Calculations on rhombohedral ordered Cd0.25Hg0.75S [R3m] with PBEsol+D3(BJ) yield an average volume per atom of 25 Å³/atom.
With DFT (r2SCAN), we obtain for tetragonal BaKTeF [P4/nmm] an average volume per atom of 31 Å³/atom.